Simulation summary

r2SCAN with HSE06 band edges run on B-niobium(V) oxide (C2/c), selenium-on-oxygen substitution (SeO), on the 8f site with 2 Nb neighbours at a mean 1.94 Å, in the growth that favours it most, with chemical potentials relative to the elements of -0.12 eV for Se and -2.93 eV for O (remark: not checked against measurements) finished: defect formation energy ΔHD,q (q = +5, EF = EV) = -10.55 eV, defect formation energy ΔHD,q (q = +4, EF = EV) = -8.20 eV, defect formation energy ΔHD,q (q = +3, EF = EV) = -5.05 eV, defect formation energy ΔHD,q (q = +2, EF = EV) = -3.01 eV, defect formation energy ΔHD,q (q = +1, EF = EV) = -0.10 eV, defect formation energy ΔHD,q (q = 0, EF = EV) = 2.41 eV
r2SCAN ΔSCF on r2SCAN+rVV10 geometries run on uncovered (110) face of molybdenum, surface Mo atom (bonded to 10 Mo, and to N of the adsorbate; 0.1 Å above the adsorbate-free surface's top heavy atom) beside intact adsorbed SiH3(NMe2), coverage 0.89 per nm² (remark: its lab check passed, but had no case like this; at best metastable, as a reacted form is lower) finished: EB(Mo 3d5/2) (EF = 0, calibrated to one experimental line) = 227.84 eV, Mo 3d5/2 binding energy shift relative to the substrate peak = -0.05 eV, initial-state contribution to the Mo 3d5/2 core-level shift relative to the substrate peak = 0.08 eV, relaxation contribution to the Mo 3d5/2 chemical shift with respect to the substrate peak = -0.13 eV
HISS + one-dimensional multiphonon theory with HSE06 coupling run on HZO (Pc), carbon-on-oxygen substitution (CO), on the O site with 2 Hf + 2 Zr neighbours at a mean 2.19 Å, net spin 1 μB at charge +5 and 0 μB at charge +4 (remark: it has rearranged away from the named sites; one charge is never the lowest (negative U); an unsure charge correction; a lower structure may be missing; the host also self-traps holes; the repulsion is overstated; such values missed their lab check badly, and real capture can be far faster) finished: σp(T = 300 K) for direct multiphonon capture of a hole at a defect of charge +4 = 1.7e-21 cm²
r2SCAN+rVV10 run on an α-In2Se3-type monolayer of Al2SeTe2 (Se-Al-Te-Al-Te from the bottom), the polar form is the one with its fourfold metal below, uniform polarization reversal at fixed lattice, starting with the fourfold metal below and sixfold above, s is the path length over all atoms (remark: not checked against measurements) finished: vertical position of the middle anion relative to the mean of the two metal heights (positive up) at s = 4.93 Å = -0.40 angstrom
r2SCAN+rVV10 run on NH2-terminated α-cristobalite SiO2(101) at 4.9 NH2 nm⁻², etch step (*O)3Si(NH2) + HF(g) → (*O)3SiF + NH3(g) (HF replacing NH2, with a neighbouring group of the surface as the proton's relay), 1.63 nm² cell (remark: not checked against measurements; the surface is metastable, as it has a lower form) finished: reactant adsorption energy (negative if bound) = -0.71 eV, E(separated products) − E(separated reactants) = -0.85 eV, reaction energy before product desorption (relative to isolated reactants) = -1.16 eV, energy required to desorb the volatile reaction product = 0.31 eV
r2SCAN+rVV10 run on Si(100)-(2×1):H with one H bonded to each Si of every dimer, band of the bend of CH bonded to two C and Hf (mixed with the C-C stretch of CH bonded to two C and Hf; the highest in wavenumber of 6 such; 2 modes per cell) at the reacting site after the step Si-H* + HfCp(NMe2)3 → Si-Hf(C5H5)(NMe2)2* + HNMe2, 1.2 nm² cell (remark: not checked against measurements; the product may have lower forms) finished: infrared intensity per cell for polarization perpendicular to the surface = 4.4 km/mol
B3LYP-D4/C-PCM run on the second intermediate in the aqueous cleavage of the Si-H bond of Si(SiH3)2(OH)-H (a cluster model of silicon) by water (helped by NH3), 3 further explicit waters, etchant at 1 mol/L, associative path; at this point: with the bond broken and a new group on the center finished: Si–H distance to the leaving group = 4.443 angstrom
DFT-HSE06 run on aluminum nitride, boron-magnesium pair (BAl–MgAl), charge 0, spin 1/2, about Cs symmetry, nucleus: N with 4 Al at 1.88 to 1.89 Å, 2.9 Å from the atom with the most spin, mean of 2 alike finished: smallest-magnitude principal value of the ¹⁴N hyperfine tensor = 1.42 MHz, ¹⁴N A-tensor eigenvalue of intermediate magnitude = 1.42 MHz, principal ¹⁴N hyperfine coupling constant of largest magnitude = 8.16 MHz, core spin-polarisation contribution to the ¹⁴N Fermi contact term = -2.06 MHz